First-principles data

Calculations on Bi2Rh3La (P21/m) with r²SCAN yield a L* value of 73, a colour parameter a* of 4, a b* of 4 and a CIELAB chroma C* of 5. Calculations on Pd3Ca2As3 (Immm) with r²SCAN yield a L* value of 71, a colour parameter a* of 3, a b* of 2 and a CIELAB chroma C* of 3. Calculations on LaCu2In2 (I4/mmm) with r²SCAN yield a L* value of 78, a colour parameter a* of 0.00, a b* of 8 and a CIELAB chroma C* of 8. With r²SCAN, we obtain for AlGa2Au6 (C2/m) a L* value of 89, a colour parameter a* of 0.00, a b* of 4 and a CIELAB chroma C* of 4. With r²SCAN, we obtain for Sn2PtBaSi (I4mm) a L* value of 78, a colour parameter a* of -1, a b* of -2 and a CIELAB chroma C* of 2. Calculations on Ba2Ag3Al5 (Ibam) with r²SCAN yield a L* value of 78, a colour parameter a* of 5, a b* of 4 and a CIELAB chroma C* of 7. Calculations on Bi4Ag2YLa (P4mm) with r2SCAN+rVV10 yield a L* value of 77, a colour parameter a* of 1, a b* of -1 and a CIELAB chroma C* of 1. With r²SCAN, we obtain for Rh2NiFe5 (I4/mmm) a L* value of 79, a colour parameter a* of -1, a b* of -2 and a CIELAB chroma C* of 2. With r²SCAN, we obtain for Ti2Hf3Sb3 (P63/mcm) a L* value of 76, a colour parameter a* of -1, a b* of 3 and a CIELAB chroma C* of 4. Calculations on SnYOSe2 (P4/nmm) with r2SCAN+rVV10 yield a L* value of 50, a colour parameter a* of 0.00, a b* of -17 and a CIELAB chroma C* of 17. With r²SCAN, we obtain for AlGaTi (I41/amd) a L* value of 78, a colour parameter a* of -2, a b* of 7 and a CIELAB chroma C* of 8. With r²SCAN, we obtain for La2Pd12P7 (P-3) a L* value of 73, a colour parameter a* of 4, a b* of 6 and a CIELAB chroma C* of 7. Calculations on IrNi3B2 (C2/m) with r²SCAN yield a L* value of 77, a colour parameter a* of 2, a b* of 4 and a CIELAB chroma C* of 4. With r²SCAN, we obtain for RuY2Ge (Amm2) a L* value of 80, a colour parameter a* of 1, a b* of 4 and a CIELAB chroma C* of 4. Calculations on Al3Pt4La2Ge (P-4m2) with r²SCAN yield a L* value of 77, a colour parameter a* of 3, a b* of 3 and a CIELAB chroma C* of 5. With r²SCAN, we obtain for Sr2Cu4AgAs3 (P-4m2) a L* value of 71, a colour parameter a* of 9, a b* of 3 and a CIELAB chroma C* of 9. Calculations on SrAu4Ga2Sn (R-3m) with r²SCAN yield a L* value of 89, a colour parameter a* of 2, a b* of -3 and a CIELAB chroma C* of 4. Calculations on Ba2Pd2Ag15 (R-3m) with r²SCAN yield a L* value of 84, a colour parameter a* of 1, a b* of 8 and a CIELAB chroma C* of 8. With r²SCAN, we obtain for Al2Cu2La (I4/mmm) a L* value of 73, a colour parameter a* of 8, a b* of -7 and a CIELAB chroma C* of 10. With r²SCAN, we obtain for Fe2Lu (P63/mmc) a L* value of 79, a colour parameter a* of -1, a b* of 2 and a CIELAB chroma C* of 2. With r²SCAN, we obtain for NiNbZr (P21/m) a L* value of 82, a colour parameter a* of 2, a b* of 4 and a CIELAB chroma C* of 4. Calculations on Zr2Pd2CuAgIn2 (P-4m2) with r²SCAN yield a L* value of 70, a colour parameter a* of 3, a b* of 3 and a CIELAB chroma C* of 4. With r²SCAN, we obtain for Ga3RhNi2 (P4/mmm) a L* value of 73, a colour parameter a* of -1, a b* of 4 and a CIELAB chroma C* of 4. With r²SCAN, we obtain for Al3Os2 (I4/mmm) a L* value of 67, a colour parameter a* of -4, a b* of -1 and a CIELAB chroma C* of 4. Calculations on AgIn4SnS8 (R3m) with r²SCAN yield a L* value of 54, a colour parameter a* of -1, a b* of -8 and a CIELAB chroma C* of 8. With r²SCAN, we obtain for Y3Rh4Si4 (Immm) a L* value of 77, a colour parameter a* of 4, a b* of 10 and a CIELAB chroma C* of 11. With r2SCAN+rVV10, we obtain for Ga2Ba3As4 (C2/m) a L* value of 68, a colour parameter a* of -1, a b* of -2 and a CIELAB chroma C* of 2. With r²SCAN, we obtain for PdTe (Fm-3m) a L* value of 93, a colour parameter a* of -7, a b* of 36 and a CIELAB chroma C* of 37. Calculations on MoAlB4 (Immm) with r²SCAN yield a L* value of 68, a colour parameter a* of -2, a b* of 1 and a CIELAB chroma C* of 2. Calculations on Au3Ag2 (C2/m) with r²SCAN yield a L* value of 92, a colour parameter a* of -1, a b* of 37 and a CIELAB chroma C* of 37. Calculations on Sc2GeAs (Cmcm) with r²SCAN yield a L* value of 72, a colour parameter a* of -3, a b* of 1 and a CIELAB chroma C* of 4. Calculations on CaPtGeSi2 (I4mm) with r²SCAN yield a L* value of 75, a colour parameter a* of 4, a b* of -3 and a CIELAB chroma C* of 5.